First-principles data

| formula | space group | case | method | result |
|---|---|---|---|---|
| Ti3ZnC (titanium zinc carbide) | Pm-3m | (110) surface, terminated by 2 Ti, with TiZnC beneath and, on the other side, TiZnC-terminated, with 2 Ti beneath | r2SCAN meta-GGA | avg. surface energy γs 2.79 J/m2; tensile surface stress averaged over both faces and all in-plane directions 1.5 N/m |
| MgPt7Ge2 (magnesium platinum germanide) | I4/mmm | (101) surface, Pt-terminated, with Mg beneath and, on the other side, Pt-terminated, with Ge, Pt and Pt beneath | r2SCAN meta-GGA | avg. surface energy γs 1.68 J/m2; tensile surface stress averaged over both faces and all in-plane directions 1.5 N/m |
| Ag2MgSnSe4 | I-4 | (103) surface, ending in Se over Mg and, on the other side, ending in Sn over Se and Ag | r2SCAN+rVV10 | avg. surface energy γs 0.58 J/m2; tensile surface stress averaged over both faces and all in-plane directions 0.1 N/m |
| NdOs4P12 | Im-3 | (211) surface, ending in P over P and NdOs2 and, on the other side, ending in P over P, P and Os2P2 | r2SCAN meta-GGA | avg. surface energy γs 1.90 J/m2; tensile surface stress averaged over both faces and all in-plane directions 0.4 N/m |
| α-MgPd3(001) | - | MgPd-terminated, with 2 Pd beneath and, on the other side, terminated by 2 Pd, with MgPd beneath | r2SCAN meta-GGA | avg. surface energy γs 1.60 J/m2; tensile surface stress averaged over both faces and all in-plane directions 2.0 N/m |
| Th3In5 intermetallic | Cmcm | (001) surface, In-terminated, with 2 Th beneath and, on the other side, ThIn3-terminated, with In beneath | r2SCAN meta-GGA | avg. surface energy γs 1.22 J/m2; tensile surface stress averaged over both faces and all in-plane directions 1.8 N/m |
| Ti5Mn3 | P4/mmm | (100) surface, ending in Ti3Mn over Ti2Mn2 and, on the other side, ending in Ti2Mn2 over Ti3Mn | r2SCAN meta-GGA | avg. surface energy γs 1.71 J/m2; tensile surface stress averaged over both faces and all in-plane directions 2.3 N/m |
| Nb3Ru5B2 | P4/mbm | (210) surface, ending in Ru2B2 over Ru and, on the other side, ending in Nb over Nb and NbRu3 | r2SCAN meta-GGA | avg. surface energy γs 3.09 J/m2; tensile surface stress averaged over both faces and all in-plane directions 2.5 N/m |
| Be2GeP4Sn(001) | I-4 | terminated by a half layer of P, with BeSn beneath and, on the other side, terminated by a half layer of P, with BeGe beneath | r2SCAN meta-GGA | avg. surface energy γs 1.14 J/m2; unoccupied surface-state depth (Ec − Ess) 0.96 eV; tensile surface stress averaged over both faces and all in-plane directions 1.1 N/m |
| La3Pd4 intermetallic | R-3 | (10-11) surface, La-terminated, with Pd and Pd beneath and, on the other side, La-terminated, with Pd beneath | r2SCAN meta-GGA | avg. surface energy γs 1.10 J/m2; tensile surface stress averaged over both faces and all in-plane directions 1.0 N/m |
| Hf2RhAl3 intermetallic | R-3m | (01-12) surface, terminated by 2 Al, with Hf beneath and, on the other side, Hf-terminated, with RhAl beneath | r2SCAN meta-GGA | avg. surface energy γs 2.20 J/m2; tensile surface stress averaged over both faces and all in-plane directions 2.1 N/m |
| CaMoO4 | C2/m | (001) surface, ending in O over Mo and, on the other side, ending in 2 O over Ca | r2SCAN meta-GGA | avg. surface energy γs 0.38 J/m2; occupied surface-state level above the bulk VBM 0.37 eV; tensile surface stress averaged over both faces and all in-plane directions 0.5 N/m |
| orthorhombic Ba2Cu3O7Yb(001) | - | Cu-terminated, with 2 O beneath and, on the other side, Ba-terminated, with O beneath | r2SCAN meta-GGA | avg. surface energy γs 0.75 J/m2; tensile surface stress averaged over both faces and all in-plane directions 1.7 N/m |
| O-form phosphoric anhydride(021) | - | terminated by 2 O (out of PO3), with P, PO3 and O beneath and, on the other side, O-terminated, with O, O, PO (out of PO3) and P beneath | r2SCAN meta-GGA | avg. surface energy γs 0.60 J/m2; tensile surface stress averaged over both faces and all in-plane directions 0.2 N/m |
| Ruddlesden-Popper Sr3Fe2O6 | I4/mmm | (103) surface, ending in 2 O over Fe and Sr and, on the other side, ending in O over Sr | r2SCAN+U | avg. surface energy γs 1.10 J/m2; occupied surface-state level above the bulk VBM 0.78 eV; tensile surface stress averaged over both faces and all in-plane directions 1.3 N/m |
| CGaV2 MAX phase(0001) | - | Ga-terminated, with V beneath and, on the other side, V-terminated, with C beneath | r2SCAN meta-GGA | avg. surface energy γs 2.47 J/m2; tensile surface stress averaged over both faces and all in-plane directions 1.5 N/m |